DFT results

formula	space group	system	functional	remark	result	experimental value
Nb<sub>5</sub>Pt<sub>3</sub>O	P6<sub>3</sub>/mcm	neutral O vacancy defect (VO), 36-atom cell	r2SCAN meta-GGA	-	density of electronic states g(E) within roughly 0.4 eV on either side of the Fermi level 0.692 states/eV per atom	-
cadmium(II) oxide (CdO)	Pm-3n	(111) facet, 7.2 Å film	r2SCAN meta-GGA	-	calculated minimum direct band gap 1.438 eV	bulk CdO (rocksalt, Fm-3m): smallest direct gap = 2.3 eV (optical band gap)
NiAu<sub>5</sub> (100) surface	C2/m	17.5 Å film	EAM (force field)	-	surface formation energy 1.13 J/m2	-
SrAg2SbAs	P4/nmm	(100) surface, 11.5 Å film	DFT (PBEsol)	-	calculated energy gap 0.00 eV	-
SrSiVBiO<sub>8</sub>	P3	-	DFT (PBEsol)	-	mass per unit volume 5.257 g/cm³; mean distance to the closest neighbouring atom 1.856 Å; cell parameter a 5.128 Å; lattice constant c 6.985 Å; mean V–neighbor distance (4 nearest neighbors) 1.729 Å; mean Bi–neighbor distance (4 nearest neighbors) 2.002 Å	-
chalcopyrite cadmium tin diphosphide	-	Te substitutional on Cd (TeCd), 1 in 8	r2SCAN meta-GGA	-	ΔE<sub>sub</sub> 2.71 eV	-
Hg<sub>3</sub>Zn<sub>4</sub>Te<sub>7</sub>	P1	Al substitutional on Hg (AlHg) (site 1 of 3), 1 in 6	HSE06 hybrid DFT	-	calculated HOMO-LUMO gap 0.000 eV	-
Ga<sub>3</sub>AlP<sub>3</sub>As	Pm	neutral Ga antisite on the P site (GaP) (next to 2 Al and 2 Ga), 32-atom cell, from the pure elements	HSE06 hybrid DFT	doubtful: it includes the strain energy of another functional's geometry	defect formation enthalpy ΔH<sub>f</sub> 3.64 eV	-
ordered GaP<sub>0.2</sub>Sb<sub>0.8</sub> (100) surface	Imm2	8.5 Å film	HSE12	-	ionization potential (IP) 5.19 eV	-
Co<sub>4</sub>B<sub>3</sub>	C2/c	neutral B vacancy defect (VB) (10-fold site), 42-atom cell	PBEsol+DMFT	-	largest screened d-shell local moment in the paramagnetic phase 0.506 μ_B; max. d-shell μ<sub>inst</sub> 1.492 μ_B	-
BaSrZn2SiSn	P3m1	(11-20) surface, 8.9 Å film	HSE06 hybrid DFT	doubtful: this k-mesh is coarse for a metal	ionization potential (IP) 3.51 eV	-
rhombohedral perovskite LaCuO<sub>3</sub>	-	Ba substitutional on La (BaLa), 1 in 8	vdW-DF3-opt2	-	density of electronic states g(E) within roughly 0.4 eV on either side of the Fermi level 0.235 states/eV per atom	-
NiCo2Ge2	P-6m2	Pd substituting for Ni, 1 in 6	r2SCAN meta-GGA	not the ground state	cell parameter a 3.942 Å; lattice constant c 4.878 Å; average distance from the dopant site to its 11 nearest neighbors 2.554 Å; volume change per atom 2.384 %	-
Cs<sub>2</sub>YbCl<sub>4</sub>	I4/mmm	-	DFT (PBEsol)	-	isotropic shear modulus μ (Hill approximation) 9.97 GPa; aggregate Young's modulus Y (VRH) 25.96 GPa; single-crystal elastic constant C11 52.73 GPa; single-crystal elastic constant C12 6.40 GPa; single-crystal elastic constant C13 9.37 GPa; single-crystal elastic constant C33 40.78 GPa	-
NbWB (001) surface	Cmcm	4.7 Å film	r2SCAN meta-GGA	-	mean distance to the closest neighbouring atom 2.172 Å; geometric slab thickness excluding atomic radii 3.078 Å; minimum interatomic distance 1.788 Å	-
LaYPt4Ni6	Immm	-	DFT (PBEsol)	-	volume per atom 15.4 Å^3/atom	-
ScZrCoGe2	C2/m	Ti substituting for Sc, 25% Ti	DFT (PBEsol)	-	density of electronic states g(E) within roughly 0.4 eV on either side of the Fermi level 0.632 states/eV per atom	-
GeTiSe<sub>3</sub>	R-3	-	rVV10	-	E<sub>form</sub> -0.64 eV per atom	-
FeRh<sub>5</sub>Ga<sub>4</sub> (110) surface	P4/mmm	4.2 Å film	PBEsol+DMFT	-	largest screened d-shell local moment in the paramagnetic phase 2.937 μ_B; max. d-shell μ<sub>inst</sub> 3.070 μ_B	-
Sr<sub>2</sub>MnRh<sub>4</sub>Sb<sub>3</sub>	P-4m2	Bi substitutional on Sb (BiSb) (4-fold site), 16.7% Bi	r2SCAN meta-GGA	not the ground state	density of electronic states g(E) within roughly 0.4 eV on either side of the Fermi level 0.607 states/eV per atom; spin polarization near E<sub>F</sub> -5.06 %; net spin magnetization integrated over the cell 8.301 μ_B; max. atomic spin moment m<sub>s</sub> 4.228 μ_B	-
HfZr3Au2	P4mm	(110) surface, 4.6 Å film	DFT (PBEsol)	-	work function 4.04 eV	-
Ti<sub>4</sub>TaAl<sub>5</sub> (101) surface	P4/mmm	8.3 Å film	AM05	doubtful: it includes the strain energy of another functional's geometry	surface formation energy 2.34 J/m2	-
CaY<sub>2</sub>Cu	P4/mmm	-	HSE06 hybrid DFT	doubtful: it includes the strain energy of another functional's geometry	E<sub>form</sub> -0.07 eV per atom	-
Nb<sub>2</sub>Te<sub>3</sub>	P2<sub>1</sub>/m	-	DFT (PBEsol)	-	volume per atom 23.5 Å^3/atom	-